Q: What does SG4 give for La2AuCu (space group Pm)?
A: The E_form is -0.43 eV/atom.